Calculated properties

crystal & symmetry & system & functional & remark & result \\
\hline
polar orthorhombic ZrO2 (space group 29) with a cation-site Ce fraction of 12.5% & - & in-plane lattice fixed to the polar phase's (001) plane at +2% biaxial strain, most stable orientation of this phase, one Zr28Ce4O64 special quasirandom structure & r²SCAN+rVV10 & not checked against measurements & energy referenced to the polar Pca21 film -11.9 meV per formula unit \\
the reaction C2H5* → CH3* + CH2* on Mo/Si-terminated tetragonal MoSi2(110) & - & - & harmonic transition-state theory on rev-vdW-DF2 & this method missed its lab check on barriers & log10 of the forward rate constant in s⁻¹ at 200 °C -1.6; log10 of the forward rate constant in s⁻¹ at 300 °C 1.0; log10 of the forward rate constant in s⁻¹ at 400 °C 2.8; log10 of the reverse reaction rate per site in s⁻¹ at unit coverages and 300 °C -0.1 \\
α-cristobalite SiO2(101) with 4.9 single silanols per nm² & - & reaction O-SiH(NMe2)2* + NH3 → O-SiH(NH2)(NMe2)* + HNMe2 (co-reactant's ligand exchange; following O-H* + SiH(NMe2)3 → O-SiH(NMe2)2* + HNMe2; the grafted Si is bonded to one O of the surface), 1.63 nm² cell & RPBE//r²SCAN+rVV10 & r2SCAN+rVV10 missed its lab check on barriers; a higher saddle may lie on the way; the saddle covers only a later part of the step; the saddle covers only part of the step; the saddle may be that of another motion & reverse activation barrier, largest minimum-to-saddle rise 0.95 eV \\
a-Al2O3/a-In3GaZn2O8 stack & - & In atom (bonded to 5 O at 2.06 to 2.34 Å; 5.3 Å from the defect's centre; 7.0 Å into the amorphous In3GaZn2O8 from the other interface) at an O vacancy with added N (charge +4; spin moment 1 μB; 6.9 Å into the amorphous In3GaZn2O8 from the interface) in a stack & PBEsol ΔSCF on HSE06 geometries & atoms' shifts narrowly missed their lab check; one small model of the interface; includes a wider rearrangement of the stack; an unsure alignment; atoms move off their sites & In 3d chemical shift due to initial-state effects, relative to the same atom in the defect-free system 0.81 eV; In 3d chemical shift due to final-state effects, relative to the same atom in the defect-free system -0.04 eV \\
amorphous Ga-Zn mixed oxide with a molar Ga-to-Zn ratio of 1:2 & - & Zn atom (bonded to 4 O and 1 H; to 4 O without the defect; 1.96 Å from the defect) at interstitial H (charge -1; as H on metal; nearest metals Zn at 1.6 Å, Zn at 2.0 Å, Zn at 2.7 Å, Zn at 2.9 Å and Zn at 3.0 Å) & LAK on r²SCAN geometries & such values missed their lab check; a learned potential made the glass; usually not the lowest form at this charge; includes a lasting rearrangement of the glass & ⁶⁷Zn NMR quadrupolar coupling parameter C_Q 20.5 MHz \\
magnesium-doped 4H-SiC (P6_3mc) containing 1.3×10²¹ cm⁻³ of substitutional Mg_Si (2.78% of that sublattice) & - & dopants: neutral and periodic, site: quasi-cubic, neighbors: 4 C, lattice: undoped r2SCAN, site symmetry: 3m, SOC: off & TASK on r²SCAN geometries & not checked against measurements; another form is close in energy, and other methods may prefer it; the valence band edge is ill-defined & calculated mean energy of the 2nd-lowest spin-minority impurity band within the band gap above the VB edge 0.62 eV; calculated lower edge of the second-lowest minority-spin impurity band in the band gap relative to the VBM 0.44 eV; calculated top of the second-lowest in-gap impurity band (minority spin) vs. VBM 0.72 eV; occupancy of the second-lowest minority-spin band of impurity states in the forbidden gap 0.0 %; Mg share of the second-lowest minority-spin impurity band in the gap 5 %; neighbor-atom character around Mg of the second-lowest in-gap impurity band in the minority-spin channel 46 % \\
the reaction CHC(O)O* → CC(O)O* + H* on Ir(100) & - & - & r²SCAN+rVV10//rev-vdW-DF2 & not checked against measurements & reaction energy with each species adsorbed separately 0.23 eV \\
non-crystalline In–Ga–Zn oxide with [In]:[Ga]:[Zn] = 3:2:1 & - & In atom (bonded to 6 O; 3.67 Å from the defect) at an O vacancy with one H 2.3 Å away (charge -1; as H on metal; the missing O was bonded to 2 In and 2 Ga; the metals nearest to the vacant site are In at 1.8 Å, Ga at 2.2 Å, In at 2.4 Å, Ga at 2.4 Å and In at 2.8 Å) & r2SCAN & not checked against measurements; a learned potential made the glass; metals trap two of the electrons, and in HSE06 such forms are almost never as stable as charge +1; without the cell's charged background, about 0.2 eV higher per unit of positive charge; with the core hole its sign may differ & initial-state In 1s binding energy relative to the average for indium in the defect-free film -0.18 eV; defect-induced initial-state shift in the In 1s binding energy of the same atom -0.17 eV \\
hafnium dioxide (HfO2) & Pca21 & pair made of a N-on-O substitution and a Sc-on-Hf substitution, charge +1, spin 1/2, on the O site with 3 Hf at a mean 2.10 Å, about C1 symmetry, nucleus: O with 3 Hf at 2.04 to 2.13 Å, 2.56 Å from the atom with the most spin & r²SCAN on HSE06 geometries & the electron may be partly the host's own & electric quadrupole interaction constant eQV_zz/h of O-17 1.65 MHz; atomic spin population (Voronoi partitioning) 0.034 electrons \\
wurtzite-phase Al0.67Sc0.33N (0001) layer between two grounded Ru (0001) contacts & - & 8 cation planes thick, ordered alloy with zigzag chains of the rarer cation, hcp Ru strained to fit the film, abrupt single-domain model, with 1/3 N added for each outermost cation at its top interface, polarized away from the top interface & RPBE on r²SCAN+rVV10 geometries & not checked against measurements & out-of-plane internal field E_int in the film (positive if parallel to the polarization) -1.5 MV/cm \\
surface-hydroxylated anatase TiO2(001) (4.7 OH_t/nm²) & - & Ti atom (in I2Ti; bonded to 2 I, and to 2 O of the surface) of the adsorbed product of the step O-H* + O-TiI3* → (O)2TiI2* + HI (earlier: TiI4 binds at O-H and loses I as HI), adsorbed at an areal density of 0.78/nm² & r²SCAN ΔSCF on r²SCAN+rVV10 geometries & not checked against measurements; the real surface's full reconstruction is left out; the product may have lower forms; less sure for a transition metal in a compound & core-level Ti 2p3/2 binding-energy shift (relative to Ti bonded to 4 I in gaseous titanium tetraiodide) -0.61 eV; initial-state part of the Ti 2p3/2 shift (relative to Ti bonded to 4 I in gaseous titanium tetraiodide) -0.12 eV; final-state (screening) part of the Ti 2p3/2 shift (relative to Ti bonded to 4 I in gaseous titanium tetraiodide) -0.49 eV \\
the reaction Al(dmap)(CH3)2* → Al(dmap)(CH3)* + CH3* on Al/Cu-terminated θ-CuAl2(101) & - & dmap: 1-dimethylamino-2-propoxide & RPBE//rev-vdW-DF2 & this method puts whole depositions too far uphill & reaction energy with each species adsorbed separately -0.32 eV \\
Pca2₁ HfO2 with 6.25% Ca on cation sites, compensated by vacancies on 3.12% of O sites & - & (111)-oriented film at 0% epitaxial strain, biaxial, one Hf30Ca2O62 special quasirandom structure, uniform switching through the Pbcm phase, oxygen ions passing through the cation planes & r²SCAN+rVV10 & this method missed its lab check; real films switch at far lower fields & intrinsic coercive field from max. dE/dP along the path, forward switching 19.9 MV/cm; backward-switching intrinsic Ec, from the steepest gradient of the energy–polarization path 19.0 MV/cm \\
C-on-N defect at an inner N position in a single layer of MoSi2N4 in vacuum & - & - & HSE06 & a carrier spreads over the cell; such sites, shapes and spins missed their lab check & net spin magnetic moment (q = 0) 1 μ_B; nearest-neighbor C–Si distance in charge state 0 1.79 Å; C Bader charge, charge state 0 -1.67 e \\
Si(100)-(2×1), with one Cl on each dimer atom & - & one impact of a neutral 25 eV Ne atom, incident along the normal, aimed at a point 0.1 Å from the highest Si atom, on a line that passes 0.75 Å from Cl 1.9 Å above the top and 0.10 Å from Si at the top, slab at 0 K & r²SCAN+rVV10 on r²SCAN geometries & not checked against measurements; one trajectory, not a mean & E(relaxed slab) + E(departed species at rest) − E(initial slab) − E(free projectile) 6.92 eV \\
single Pt adatom at a close-packed step of Au(100) & - & - & transition-state theory on PBEsol with r²SCAN+rVV10's prefactor & the same calculation in r2SCAN+rVV10 missed its lab check on barriers; the adatom is metastable, as it's lower once it enters or rearranges the surface & rate constant k(25 °C) per path for hops along the step's lower edge 2.3 s⁻¹; rate constant k(100 °C) per path for hops along the step's lower edge 630 s⁻¹; rate constant k(250 °C) per path for hops along the step's lower edge 380000 s⁻¹; rate constant k(400 °C) per path for hops along the step's lower edge 1.3e+07 s⁻¹ \\